Computed values

| crystal | symmetry | method | result |
|---|---|---|---|
| PtAu2Zn3 | P4/mmm | r2SCAN meta-GGA | mean atoms-in-molecules (AIM) basin volume for Pt 18.8 Å^3; mean atoms-in-molecules (AIM) basin volume for Au 19.5 Å^3; mean atoms-in-molecules (AIM) basin volume for Zn 11.0 Å^3 |
| ZnSn2Se4 | C2 | r²SCAN+rVV10 | mean atoms-in-molecules (AIM) basin volume for Zn 14.9 Å^3; mean atoms-in-molecules (AIM) basin volume for Sn 23.5 Å^3; mean atoms-in-molecules (AIM) basin volume for Se 34.3 Å^3 |